Crystal & Space group & System & Functional & Remark & Result \\
\hline
Mg₃Au₄Sn & Im-3m, no. 229 & gallium substituting for tin (Ga_{Sn}), 1/4 substitution & r²SCAN+SOC & - & substitution energy -0.58 eV \\
calcium titanate & Imma, no. 74 & fluorine substituting for oxygen (F_{O}) (4-fold site), 1/24 substitution & DFT (r2SCAN) & - & lattice constant a 5.440 Å; lattice constant b 7.601 Å; lattice constant c 5.449 Å; mean distance from the doped site to its 2 nearest neighbours 2.094 Å; change in volume per atom 0.639 % \\
SrPd2P4 & I4/mmm & (100) surface, 13.8 Å film & hybrid DFT (HSE06) & doubtful & electron affinity 4.05 eV \\
MgPt6Bi & P4/mmm & Ag substituting for Pt (next to 4 Mg and 8 Pt), 1 in 24 & hybrid DFT (HSE06) & doubtful: it includes the strain energy of another functional's geometry & substitution energy 0.54 eV \\
Co2BiO6 & P-31m & - & DFT (r2SCAN) & - & formation energy -1.11 eV per atom \\
UCu5 & F-43m & neutral Cu-on-U antisite, 24-atom cell, U-rich & AM05 & doubtful: it includes the strain energy of another functional's geometry & formation energy -0.54 eV \\
C15 TiCo₂ & - & - & MACE-MPA-0 (machine-learned potential) & - & formation energy -0.31 eV per atom \\
CeNiAlSi₃ & Cmcm, no. 63 & - & PET-OMat-S (machine-learned potential) & doubtful: it relaxed to a cell whose proportions differ from the given one's by over 8% & shear modulus (Hill average) 42.07 GPa; Young's modulus (Hill average) 110.4 GPa; highest zone-centre vibration of the computed cell 385.4 cm⁻¹; energy of mixing from CeNiAl4 and CeNiSi4 in the Cmcm structure -23.26 meV/atom; Poisson's ratio (Hill average) 0.312; longitudinal speed of sound in a polycrystal 5.411 km/s \\
GeSi₅(001) slab & P2/c, no. 13 & H-capped slab of thickness 12.3 Å & DFT (PBEsol) & doubtful: the cells may differ in a second way, such as a distortion that only some of them made, so their differences needn't come from the stated change & surface energy relative to the bulk and H2 molecules 0.301 J/m² \\
Ga₄AlIn₅P₄Sb₆ & Cm, no. 8 & - & DFT (r2SCAN) & - & density 5.110 g/cm³; mean distance to the nearest neighbour 2.526 Å; lattice constant a 35.22 Å; lattice constant b 4.311 Å; lattice constant c 7.444 Å; β of the conventional cell 94.14 ° \\
TiMoS3Te & P3m1 & Bi substituting for Mo (next to 6 S), 1 in 6 & PET-MAD-S 1.6 (machine-learned potential) & doubtful: it includes the strain energy of another functional's geometry & substitution energy 3.80 eV \\
Cd6Se5Te & P31m & (10-10) surface, 6.5 Å film & DFT (r2SCAN) & - & mean distance to the nearest neighbour 2.617 Å; distance between the film's outermost nuclei 4.718 Å; shortest distance between two atoms 2.573 Å \\
Mg5Au3 & I4/mcm & - & PET-OMat-S (machine-learned potential) & - & bulk modulus 66 GPa \\
InGa₂Te₂Se & Cm, no. 8 & - & optB88-vdW & - & electron effective mass 0.19 electron masses \\
KTlSe₃ & Cmc2₁, no. 36 & - & WC & - & electron effective mass 0.26 electron masses \\
Li₂CaAg₂P₂(11-20) slab & R-3m, no. 166 & 10.6 Å thin film & r²SCAN+SOC & - & ionization energy 4.27 eV \\
LiCuZnHfS4 & P222 & - & vdW-DF3-opt2 & - & formation energy -1.11 eV per atom \\
IrCoNiAl₃(010) slab & Amm2, no. 38 & 4.1 Å thin film & DFT (PBEsol) & - & surface energy 2.15 J/m² \\
TiNi₂Ga & P4/mmm, no. 123 & neutral antisite gallium on the nickel sublattice (Ga_{Ni}), 32 atoms/cell & vdW-DF2 & - & density of states within about 0.4 eV of the Fermi level 0.754 states/eV per atom \\
TaNb₂MoS₈ & P-6m2, no. 187 & neutral vacancy on the sulfur sublattice (V_{S}) (site 4 of 4), 48 atoms/cell & r²SCAN+D3(BJ) & doubtful & density of states within about 0.4 eV of the Fermi level 0.297 states/eV per atom; spin polarisation near the Fermi level -33.55 %; net spin moment of the cell 6.586 μB \\
barium diselenite & C2/c, no. 15 & - & OFR2 & doubtful: it includes the strain energy of another functional's geometry & formation energy -1.46 eV per atom \\
NaZr2TiF11 & C2/m & - & DFT (PBEsol) & - & density of states within about 0.4 eV of the Fermi level 0.312 states/eV per atom; spin polarisation near the Fermi level 85.06 %; largest spin moment on one atom 1.228 μB \\
LaRuIrAsP & C222₁, no. 20 & - & DFT (r2SCAN) & - & formation energy -1.00 eV per atom \\
AlB2As3 & I-4m2 & (100) surface, 7.1 Å film & DFT (r2SCAN) & - & work function 4.77 eV \\